When a neutral Cr-on-Pt antisite (site 3 of 5) in MoCrPt14 (P4/mmm) (32-atom cell, from the pure elements) is calculated with r2SCAN+rVV10, the defect formation enthalpy ΔH_f is -0.79 eV.
When the neutral V_S defect (site 5 of 5) in rhombohedral Zn7S5SeTe (R3m) (42-atom supercell, referenced to the pure elements) is calculated with DFT-HSE06 (remark: doubtful: it includes the strain energy of another functional's geometry), the defect formation enthalpy ΔH_f is 3.81 eV.
When the neutral V_S defect (4-fold site) in triclinic In3S4 (P-1) (In-rich case, periodic cell with 35 atoms) is calculated with DFT-r2SCAN, the defect formation enthalpy ΔH_f is 0.53 eV.
When the neutral V_O defect (site 1 of 8) in monoclinic MgZn3W4O16 (P2) (24-atom supercell, referenced to the pure elements) is calculated with DFT-PBEsol, the defect formation enthalpy ΔH_f is 6.02 eV.
When the neutral V_S defect (site 3 of 3) in orthorhombic Na2Ga2GeS6 (Fdd2) (44-atom supercell, referenced to the pure elements) is calculated with DFT-PBEsol, the defect formation enthalpy ΔH_f is 1.55 eV.
We ran DFT-HSE06 on the neutral Si_Hf defect in orthorhombic HfGeSi2O8 (Immm) (48-atom supercell, referenced to the pure elements) (remark: doubtful: it includes the strain energy of another functional's geometry) and found that its defect formation enthalpy ΔH_f is 1.88 eV.
When the neutral V_P defect (site 5 of 6) in trigonal GaB2P3 (P3m1) (48-atom supercell, referenced to the pure elements) is calculated with DFT-HSE06 (remark: doubtful: it includes the strain energy of another functional's geometry), the defect formation enthalpy ΔH_f is 3.49 eV.
We ran DFT-PBEsol on the neutral Sb_Na defect in tetragonal CsNa2SbSe4 (I-42m) (32-atom supercell, referenced to the pure elements) and found that its defect formation enthalpy ΔH_f is 2.78 eV.